First-principles data

formula	space group	system	method	calculated lowest direct bandgap [eV]	measured
ordered In<sub>0.5</sub>Ga<sub>0.5</sub>BN<sub>2</sub>	#38	+3.6% [010] uniaxial strain	hybrid DFT (HSE06)	3.069	-
Tl<sub>3</sub>In<sub>2</sub>I<sub>5</sub>	#12	-	hybrid DFT (HSE06)	2.317	-
Li<sub>2</sub>MgGeTe<sub>4</sub>	#82	-	hybrid DFT (HSE06)	2.144	-
beta-BeO	-	-1.2% equibiaxial strain in (001)	DD-PBE0	10.87	unstrained BeO (P63mc): band gap 10.5 eV
Sb<sub>2</sub>Se<sub>2</sub>Te	#160	-2% [0001] uniaxial strain	rSCAN	0.433	-
KNaSrSn	#216	using the KNaCaSn cell parameters	DFT-PBEsol	0.965	-
orthorhombic LiNO2	Imm2	-	hybrid DFT (HSE06)	4.306	-
TeSe3O	P1	-	DFT-PBEsol	1.246	-
RuAl<sub>2</sub>	#70	+1.5% [010] uniaxial strain	GW (G0W0 from HSE06)	1.674	-
Ag2HgSnS3Se	Cm	+1% uniaxial strain along [010]	r2SCAN+SOC	0.189	-
ordered ZnSn<sub>0.5</sub>Ge<sub>0.5</sub>N<sub>2</sub>	#82	+1% [001] uniaxial strain	PBEsol0+SOC	2.593	-
NaSnGaF<sub>6</sub>	#149	-	mBEEF	4.526	-